DFT results

r²SCAN + SOC predicts that CB electrons in Ca6Si2NF (Fm-3m, no. 225) (remark: The undoped crystal's own electrons and holes change the coefficient by 10 μV/K or more up to 10¹⁸ per cm³ at 600 K and up to 10¹⁹ at 900 K, and the second set's often at heavier doping and lower temperature too. Those values, of which some even have their sign reversed, hang on the gap, and on giving electrons and holes the same relaxation time. r2SCAN usually makes a gap too narrow. HSE06 gives these bands a gap of 0.66 eV) has a highest power factor over relaxation time (300 K) of 4.7 ×10¹⁰ W/(m K² s), a highest power factor over relaxation time (600 K) of 12 ×10¹⁰ W/(m K² s) and a highest power factor over relaxation time (900 K) of 22 ×10¹⁰ W/(m K² s).